DFT results

SiO2(101) (α-cristobalite) with a surface hydroxyl density of 4.9 nm⁻² in the form of single silanols, etch step (*O)2SiF2 + HF(g) + NH3(g) → (*O)SiF3 + *OH + NH3(g) (HF breaking the Si-O back bond, with NH3 as the proton's relay; once the site has reacted with 1 HF), 1.63 nm^2 surface supercell by RPBE//r²SCAN+rVV10 (remark: r2SCAN+rVV10 missed its lab check on barriers; a higher saddle may lie on the way) → forward activation barrier starting from the adsorbed reactant 0.63 eV, apparent activation barrier relative to the separated reactants -0.29 eV, reverse activation energy from an intermediate 0.27 eV, overall activation energy with desorption included, taken as the largest climb from any state to a later one 0.89 eV
Ge(111) with every top Ge atom bearing a single H, etch step (*Ge)3Ge(OCH3) + HF(g) → (*Ge)2GeF(OCH3) + *GeH (HF breaking the Ge-Ge back bond), 1.25 nm^2 surface supercell by RPBE//r²SCAN+rVV10 (remark: r2SCAN+rVV10 missed its lab check on barriers) → forward activation barrier starting from the adsorbed reactant 2.26 eV, apparent activation barrier relative to the separated reactants 1.96 eV, reverse activation barrier, E_a,rev 1.22 eV
H-covered Si(110) with one adatom bound to each topmost Si, etch step (*Si)(*SiH)2SiI + HI(g) → (*Si)(*SiH)SiI2 + *SiH2 (HI breaking the Si-Si chain bond), supercell cross-section 1.25 nm² by r²SCAN+rVV10 (remark: this method missed its lab check on barriers; no saddle was found) → E(TS) − E(adsorbed reactants) 1.92 eV